{"formula": "Cu9Mg2Sc", "sg": "No. 166", "xc": "r2SCAN", "mean Bader basin volume V_Bader of Sc [Å^3]": 11.8, "mean Bader basin volume V_Bader of Mg [Å^3]": 6.2, "mean Bader basin volume V_Bader of Cu [Å^3]": 15.7}
{"formula": "EuCo2As2", "sg": "I4/mmm", "xc": "r2SCAN", "mean Bader basin volume V_Bader of Eu [Å^3]": 18.6, "mean Bader basin volume V_Bader of Co [Å^3]": 12.7, "mean Bader basin volume V_Bader of As [Å^3]": 20.1}
{"formula": "C9H6N3O7Tb", "sg": "P-1", "xc": "r²SCAN+rVV10", "mean Bader basin volume V_Bader of Tb [Å^3]": 13.5, "mean Bader basin volume V_Bader of C [Å^3]": 7.8, "mean Bader basin volume V_Bader of O [Å^3]": 15.9, "mean Bader basin volume V_Bader of N [Å^3]": 13.7, "mean Bader basin volume V_Bader of H [Å^3]": 3.9}
{"formula": "Rh2CrTe4", "sg": "No. 12", "xc": "r2SCAN", "mean Bader basin volume V_Bader of Cr [Å^3]": 12.4, "mean Bader basin volume V_Bader of Rh [Å^3]": 17.8, "mean Bader basin volume V_Bader of Te [Å^3]": 28.8}
{"formula": "TaSe2", "sg": "Fmm2", "xc": "r²SCAN+rVV10", "mean Bader basin volume V_Bader of Ta [Å^3]": 13.9, "mean Bader basin volume V_Bader of Se [Å^3]": 27.0}
{"formula": "IrBi6O12", "sg": "No. 148", "xc": "r2SCAN", "mean Bader basin volume V_Bader of Bi [Å^3]": 18.5, "mean Bader basin volume V_Bader of Ir [Å^3]": 11.1, "mean Bader basin volume V_Bader of O [Å^3]": 13.8}
{"formula": "Al2Cu2Ni2VHf", "sg": "No. 115", "xc": "r2SCAN", "mean Bader basin volume V_Bader of Hf [Å^3]": 13.1, "mean Bader basin volume V_Bader of V [Å^3]": 10.3, "mean Bader basin volume V_Bader of Ni [Å^3]": 17.1, "mean Bader basin volume V_Bader of Cu [Å^3]": 15.7, "mean Bader basin volume V_Bader of Al [Å^3]": 8.4}
{"formula": "TiZrTe", "sg": "No. 62", "xc": "r2SCAN", "mean Bader basin volume V_Bader of Zr [Å^3]": 17.8, "mean Bader basin volume V_Bader of Ti [Å^3]": 13.8, "mean Bader basin volume V_Bader of Te [Å^3]": 29.2}